Compound, System, Theory, Remark, Result
"freestanding (101)-oriented Hf₀.₅Zr₀.₅O₂ thin film 4 cation layers thick, cut from the ferroelectric orthorhombic Pca2_1 phase", "bare faces, alternately stacked Hf and Zr planes, polar direction parallel to c", r²SCAN on r²SCAN+rVV10 geometries, not checked against measurements; includes the effect of the field from its faces' net charge, slab energy in excess of the bulk crystal divided by the total area of both surfaces 1.835 J/m2; total energy relative to the bulk m-phase (P21/c) 1108.7 meV per cation
a free-standing (111) film of 5 cation layers cut from polar orthorhombic (Pca21) HfO2, "polar axis c, with 3 H2O taken up on each face per 45 Å² cell", r²SCAN on r²SCAN+rVV10 geometries, not checked against measurements; includes the effect of the field from its faces' net charge, "slab energy in excess of the bulk crystal and free H₂O at 0 K, divided by the total area of both surfaces 0.067 J/m2; formation energy relative to monoclinic P21/c bulk and gas-phase H₂O at 0 K 80.5 meV per cation"
"freestanding (011)-oriented ZrO₂ thin film 8 cation layers thick, cut from the ferroelectric orthorhombic Pca2_1 phase", "biaxially strained by +1.5%, bare surfaces, polar axis [001], surface polarity assigned as cut", r²SCAN on r²SCAN+rVV10 geometries, "not checked against measurements; the film left that phase as it relaxed, and what it became depends on the search", "(E_slab − N·E_bulk)/(2A), with E_bulk at the same strain as the slab 1.315 J/m2; energy above the unstrained bulk P21/c phase 460.4 meV per cation; ΔE_vac (P+ surface minus P− surface) 0.01 eV"